Computed values

When Li2ZnSiSeSTe2 in P1 is calculated with r²SCAN (remark: doubtful), the electron effective mass is 0.31 m_e.
When the neutral point defect V_{Fe} (site 2 of 2) in angelellite (Fe4As2O11) in P-1 (supercell size: 34 atoms) is calculated with BEEF-vdW (remark: not the ground state), the net spin moment of the cell is 32 μB and the largest spin moment on one atom is 4.027 μB.
When the point defect Re_{In} in InN in F-43m (site fraction 1/16) is calculated with HSE06 (remark: doubtful: it includes the strain energy of another functional's geometry), the substitution energy is 2.47 eV.
We ran r2SCAN-L on the point defect Pb_{Ga} in rock-salt GaTe in Fm-3m (site fraction 1/27) (remark: doubtful) and found that its density of states within about 0.4 eV of the Fermi level is 0.485 states/eV per atom.
When the neutral point defect V_{S} (next to 6 Y) in Y4ScS5 in I4/mmm (50 atoms per supercell, pure elements as reference) is calculated with PBEsol, the formation energy is 4.12 eV.
We ran PBEsol on the point defect P_{C} in γ-MoC (site fraction 1/18) and found that its density of states within about 0.4 eV of the Fermi level is 0.224 states/eV per atom.
When the (110) Ag3Cu2 surface in P4/mmm (8.0-Å-thick slab) is calculated with r²SCAN, the density of states within about 0.2 eV of the Fermi level is 0.305 states/eV per atom.
When the neutral point defect V_{Ba} in BaAu2SiSe4 in I222 (32 atoms per supercell, pure elements as reference) is calculated with rev-vdW-DF2 (remark: doubtful: it includes the strain energy of another functional's geometry), the formation energy is 6.02 eV.
When the point defect Zn_{Ti} in AlB2-type TiB2 (site fraction 1/8) is calculated with r2SCAN+SOC, the density of states within about 0.4 eV of the Fermi level is 0.162 states/eV per atom.
We ran PBEsol+DMFT on a (001) film of MnAsSe (about 8 Å thick (on the ordered crystal's own axes), with P for the outermost As) and found that its largest lasting moment of a d shell in the paramagnet is 2.685 μB and its largest instantaneous moment of a d shell is 3.040 μB.
When the (10-10) CuBiS2 surface in R-3m (10.8-Å-thick slab) is calculated with LDA (remark: doubtful: it includes the strain energy of another functional's geometry), the surface energy is 0.53 J/m2.
When the (101) V8Mo surface in I4/mmm (8.5-Å-thick slab) is calculated with r2SCAN+SOC, the work function is 3.88 eV.